Simulation summary

r2SCAN run on YCo4B4 (P42/n, No. 86) finished: volume = 10 Å³/atom
r2SCAN+rVV10 run on Pd12GaTe20Cl3 (P-3m1, No. 164) finished: volume = 26 Å³/atom
r2SCANh run on Zn20Al19Sb3As20S18 (Cm) finished: theoretical band gap = 1.4 eV
r2SCAN run on CoAl (Imma) finished: net moment = 0.6 μB/atom
r2SCAN run on Lu3Si2 (P4/mbm, No. 127), N_i defect finished: binding energy of one added N atom = 3.26 eV, volume that one added N atom takes up = 2.6 Å³, change of the cell's net moment with one N atom added = -0.92 μB
r2SCAN+U run on Y6CoV5O24 (F222) finished: volume = 13 Å³/atom
r2SCAN run on (001) Tc3Co surface (Pmmn, No. 59) finished: work function = 4.7 eV
r2SCAN+rVV10 run on Ba2CdZnTe4 (I-42m), (312) surface finished: surface energy = 0.5 J/m2
r2SCAN run on Sr3ZrTi2N6 (Pmmn) finished: volume = 15 Å³/atom
r2SCAN run on Th2CTe (R-3m) finished: bulk modulus = 105 GPa
r2SCAN+U run on beta-dibarium titanate, neutral V_O defect, oxygen chemical potential at its upper limit finished: defect formation energy = 6.4 eV
HSE06 run on CsTlTe2 (I4/mcm) finished: theoretical least direct gap = 1.51 eV